Computed values

Compound, System, Functional, Remark, Mean Bader charge (added S bonded to 3 Sn) [e], Mean S-Sn bond length (added S bonded to 3 Sn) [Å]
"initially bare rutile SnO2(110), after replacing 4.7 O per nm² by S", 1.29 nm² surface cell, r2SCAN+rVV10, sensitive to the slab's thickness, -0.86, 2.568